Relaxed structures from a DFT study of these cases:
- rock-salt SrO with 2 Ba for Sr in 16 formula units; one quasi-random cell, stress-free
- rock-salt BaO; stress-free

They can include metastable forms, forms that only their symmetry keeps from distorting, and reference structures, such as a clean host or a free molecule. Many lattices were held, and may come from another functional. Learned potentials proposed many of the starting structures, and made any amorphous part.

A crystal, started in the rock salt structure (BaSr7O8), relaxed in PBEsol with the lattice free:
{"group": "Fmmm", "cell": {"a": 10.349, "b": 14.625, "c": 14.646}, "sites": [["Ba", "8h", 0, 0.1258, 0.5], ["O", "8i", 0, 0, 0.1249], ["O", "8i", 0, 0, 0.367], ["O", "16k", 0.25, 0.1251, 0.25], ["O", "16m", 0, 0.2468, 0.1283], ["O", "16o", 0.2431, 0.1249, 0], ["Sr", "8h", 0, 0.1237, 0], ["Sr", "16j", 0.25, 0.25, 0.1265], ["Sr", "16m", 0, 0.125, 0.2487], ["Sr", "16n", 0.2469, 0, 0.1265]]}

A crystal, started in the rock salt structure (BaSr7O8), relaxed in r2SCAN+rVV10 with the lattice free:
{"group": "Fmmm", "cell": {"a": 10.386, "b": 14.676, "c": 14.699}, "sites": [["Ba", "8h", 0, 0.1258, 0.5], ["O", "8i", 0, 0, 0.1249], ["O", "8i", 0, 0, 0.3667], ["O", "16k", 0.25, 0.1251, 0.25], ["O", "16m", 0, 0.2466, 0.1285], ["O", "16o", 0.2427, 0.1249, 0], ["Sr", "8h", 0, 0.1236, 0], ["Sr", "16j", 0.25, 0.25, 0.1265], ["Sr", "16m", 0, 0.125, 0.2486], ["Sr", "16n", 0.2468, 0, 0.1266]]}

A crystal, started in the rock salt structure (BaSr7O8), relaxed in LDA with the lattice free:
{"group": "Fmmm", "cell": {"a": 10.238, "b": 14.466, "c": 14.491}, "sites": [["Ba", "8h", 0, 0.1257, 0.5], ["O", "8i", 0, 0, 0.1249], ["O", "8i", 0, 0, 0.3666], ["O", "16k", 0.25, 0.1252, 0.25], ["O", "16m", 0, 0.2467, 0.1283], ["O", "16o", 0.2428, 0.1249, 0], ["Sr", "8h", 0, 0.1237, 0], ["Sr", "16j", 0.25, 0.25, 0.1264], ["Sr", "16m", 0, 0.125, 0.2487], ["Sr", "16n", 0.2468, 0, 0.1266]]}
